r2SCAN meta-GGA run on LiIrSe2 [P-3m1] finished: static εr = 16.6